Calculated properties

At the BLYP level, ScGaN2 (P3m1) (remark: doubtful: it includes the strain energy of another functional's geometry) shows a ΔEf of -1.22 eV/atom.

At the LAK level, W2GeSi3 (Amm2, No. 38) shows a ΔEf of -0.08 eV/atom.